First-principles data

- orthorhombic ZnNi8Ge2 (Immm): DFT (r2SCAN) product of resistivity and electron mean free path along the least favourable axis 18.9 ×10⁻¹⁶ Ω m²
- Fr2Cu2HfSe4 (C222): r²SCAN+rVV10 effective mass of electrons along the crystallographic a axis 0.41 m₀, electron mass parallel to the c-axis 0.55 m₀, b-axis electron effective mass 0.88 m₀
- trigonal CuNi (P-3m1): DFT (r2SCAN) net magnetic moment μ 0.0 μB per atom
- Cu4Au3Al (P4/mmm): DFT (r2SCAN) electric field gradient (EFG) Vzz at aluminum nuclei -0.33 ×10²¹ V/m², EFG asymmetry parameter η at the Al site 0.00, magnitude of CQ(Al) 1.17 MHz, max. NQR freq. (Al) 0.352 MHz
- tetragonal GaIr5Fe4 (P4/mmm): DFT (r2SCAN) ωp 1.60 eV, √⟨v_F²⟩ 2.41 ×10⁵ m/s, electrical resistivity times electron MFP 55.1 ×10⁻¹⁶ Ω m², lowest Drude plasma frequency 0.97 eV, largest principal value of ωp 1.84 eV, product of resistivity and electron mean free path along the most favourable axis 41.6 ×10⁻¹⁶ Ω m²
- La2YGa4 (Immm): DFT (r2SCAN) elastic modulus c11 132 GPa, elastic modulus c12 23.6 GPa, elastic modulus c13 28.7 GPa, elastic modulus c22 91.3 GPa, elastic modulus c23 36.5 GPa, elastic modulus c33 114 GPa
- tetragonal AlOs2V2 (I4/mmm): DFT (r2SCAN) shortest V–Os bond length 2.54 Å, shortest Os–Al bond length 2.63 Å
- Rh5Pt4 (I4/mmm): DFT (r2SCAN) ⟨V_Bader⟩(Rh) 13.5 Å^3, ⟨V_Bader⟩(Pt) 15.6 Å^3
- orthorhombic PaCoTlSe3 (Cmcm): r²SCAN+rVV10 N(EF) including spin-orbit coupling 0.22 per eV per atom
- tetragonal Pt2Li5H9 (I4/mcm): r²SCAN + SOC valence-band spin splitting Δv 0.00 meV, valence-band linear Rashba/Dresselhaus spin-splitting coefficient 0.00 eV Å, CB spin splitting 0.00 meV, linear spin-splitting coefficient of the conduction band 0.00 eV Å
- La3O4At (P4/mmm): r²SCAN shifted to the HSE06 gap + SOC no(589 nm) 2.25, refractive index along the c axis at 589 nm 2.11
- monoclinic B2F4 (diboron tetrafluoride) (P21/c): r²SCAN+rVV10 hull distance 137 meV atom⁻¹, atomisation energy per atom 5.23 eV atom⁻¹, mass per unit volume 2.27 g/cm3; vs experiment: B2F4 (monoclinic, P21/c): density 1.92 g/cm³ (calculated from crystal structure)
- Rb3Mn2Br5Cl2 (I4/mmm): r²SCAN+U+rVV10 mn* parallel to the (001) plane 0.33 m₀, electron mass parallel to the c-axis 1.4 m₀
- monoclinic Y4GeAsTe2 (P2/m): r²SCAN+rVV10 Y 4d electron count per atom (filled states) 2.0, Ge 4s electron count per atom (filled states) 1.4, Ge 4s-band center vs. EF (occupied states) -8.43 eV, Ge 4p electron count per atom (filled states) 3.3, Ge 4p-band center vs. EF (occupied states) -1.95 eV, As 4s electron count per atom (filled states) 1.5
- orthorhombic Zn5AgBa6 (Cmmm): DFT (r2SCAN) reflectance at a wavelength of 450 nm 60 %, reflectance at a wavelength of 550 nm 53 %, reflectance at a wavelength of 633 nm 44 %, reflectance at a wavelength of 650 nm 45 %
- tetragonal PtCrTi2 (P4/mmm): DFT (r2SCAN) density of states at the Fermi level 0.52 per eV per atom
- tetragonal GaZn4Ag3Sr2 (P-4m2): DFT (r2SCAN) shear modulus 14.6 GPa, E 40.4 GPa, lateral contraction ratio ν 0.38, mass per unit volume 6.44 g/cm3, B 57.9 GPa, universal elastic anisotropy index 1.2
- trigonal SnTi2O6 (P-31m): DFT (r2SCAN) average electron effective mass 0.91 m₀
- rhombohedral Sn4ZnSb5 (R3m), 119Sn Mössbauer spectroscopy: r²SCAN+rVV10 ⟨δ⟩ relative to CaSnO3 or SnO2 2.42 mm/s
- monoclinic Ti3SbN (C2/m): DFT (r2SCAN) N(EF) including spin-orbit coupling 0.56 per eV per atom
- monoclinic TaFeSe4 (P2/m): r²SCAN+rVV10 Fe 3d electron count per atom (filled states) 6.2, Fe 3d-band center vs. EF (occupied states) -4.41 eV, Ta 5d electron count per atom (filled states) 3.7, Se 4p electron count per atom (filled states) 4.5, Se 4p-band center vs. EF (occupied states) -3.12 eV
- tetragonal Mo2PaCaO8 (I-4): r²SCAN+U net magnetic moment μ 0.2 μB per atom
- tetragonal UGeTe (I4/mmm): DFT (r2SCAN) mean net atomic charge of U from Bader analysis 1.56 e, mean net atomic charge of Ge from Bader analysis -0.65 e, mean net atomic charge of Te from Bader analysis -0.92 e
- tetragonal AgNiLaSi2 (P4/nmm): DFT (r2SCAN) reflectance at a wavelength of 450 nm 47 %, reflectance at a wavelength of 550 nm 45 %, reflectance at a wavelength of 633 nm 50 %, reflectance at a wavelength of 650 nm 50 %
- trigonal Ga3PtSc2 (P3m1): DFT (r2SCAN) bare conduction-electron plasma energy Ep 3.03 eV, minimum Drude plasma frequency over polarization directions 2.62 eV, lowest plasmon energy ħω_pl 14.39 eV, absorptance averaged over the solar spectrum in the opaque limit 47 %, visible light transmission (VLT) through a 10 nm film 18 %, width of the photon-energy range with hyperbolic dispersion 0.00 eV
- monoclinic C6H6N2S (P21/c): r²SCAN+rVV10 formation enthalpy 0.0 eV atom⁻¹
- CaRh2 (P63/mmc): DFT (r2SCAN) Rh 4d electron count per atom (filled states) 8.5, Rh 4d-band center vs. EF (occupied states) -2.34 eV
- tetragonal Ni2ZrMgSb2 (I-42d): DFT (r2SCAN) formation enthalpy -0.7 eV atom⁻¹
- tetragonal La2CaS2F4 (I4/mmm): DFT (r2SCAN) electron density-of-states effective mass 0.73 m₀, NC (300 K) 1.6e+19 cm^-3, energy separation to the next conduction band 0.61 eV, hole effective mass mp* 0.83 m₀, hole density-of-states effective mass 3.5 m₀, valence-band effective DOS at 300 K 1.7e+20 cm^-3
- cubic ordered Na0.25Li0.75NbO3 (Im-3): DFT (r2SCAN) atomic volume 11 Å3/atom
- KTlFeBr5 (C2/c): r²SCAN+U+rVV10 shortest Fe–Br bond length 2.33 Å, shortest Tl–Br bond length 2.98 Å, shortest K–Br bond length 3.20 Å
- RbTl2HoBr6 (R3): r²SCAN+rVV10 electron density-of-states effective mass 3.9 m₀, NC (300 K) 2e+20 cm^-3, energy separation to the next conduction band 0.16 eV, hole effective mass mp* 3.8 m₀, hole density-of-states effective mass 4.4 m₀, valence-band effective DOS at 300 K 2.3e+20 cm^-3